DFT results

K2PbI4 [Cmmm] by r2SCAN shifted to the HSE06 gap + SOC → direct absorption edge (α = 1 μm⁻¹) 3.18 eV, calculated onset–gap separation (E$_{onset}$ − E$_{gap}$) 0.18 eV, direct absorption edge (α = 10 μm⁻¹) 3.20 eV, α at 589 nm (direct transitions only) 0.00 per μm, η$_{max}$ of an ideal 0.5 μm thick solar cell (direct transitions only) 2.7 %
Fe$_2$Ni$_6$Ga intermetallic [C2/m] by r2SCAN meta-GGA (remark: metallic, and in good metals electrons carry most of the heat) → Pugh's ratio B/G 2.36, longitudinal wave velocity 5.88 km s⁻¹, shear wave velocity 3.06 km s⁻¹, Debye-averaged speed of sound 3.42 km s⁻¹, Θ$_D$ 457 K, κ$_{min}$ 1.3 W/m-K
calcium aluminum nitride Ca$_7$Al$_3$N$_2$ [Cmmm] by r2SCAN meta-GGA → reflectance dip wavelength 620 nm, minimum reflectance of the dip 33 %
Al$_2$Cs$_2$O$_9$P$_2$ [P$\bar{1}$] by r2SCAN meta-GGA → elastic constant C$_{45}$ -0.7 GPa, elastic constant C$_{46}$ -1.0 GPa, elastic constant C$_{56}$ -6.1 GPa
La$_2$Pd$_9$Bi intermetallic [P4/mmm] by r2SCAN meta-GGA → per-atom electron population of the occupied Bi(6s) states 1.7, mean energy of the filled bismuth 6s states measured from the Fermi level -11.42 eV, per-atom electron population of the occupied Bi(6p) states 2.9, mean energy of the filled bismuth 6p states measured from the Fermi level -4.65 eV
MgRuGa$_5$ intermetallic [P4/mmm] by r2SCAN meta-GGA → ħω_p 4.64 eV, Fermi-surface rms average of v$_F$ 6.83 ×10⁵ m/s, electrical resistivity times electron MFP 16.6 ×10⁻¹⁶ Ω m², ω$_p$,min 4.60 eV, largest principal value of ω$_p$ 4.66 eV, resistivity scaling figure of merit ρλ for the best axis 16.4 ×10⁻¹⁶ Ω m²
palladium sulfide Pd$_6$S [P$\bar{3}$1c] by r2SCAN meta-GGA → calculated band gap 0.00 eV
Sc3Ni2CuAl3 [P-62m] by r2SCAN meta-GGA → principal EFG component V$_{zz}$ at the Sc site 1.81 ×10²¹ V/m², η of the EFG at Sc 0.31, magnitude of the Sc quadrupole coupling constant 9.62 MHz, highest NQR transition frequency for Sc 2.04 MHz, principal EFG component V$_{zz}$ at the Ni site 7.31 ×10²¹ V/m², η of the EFG at Ni 0.00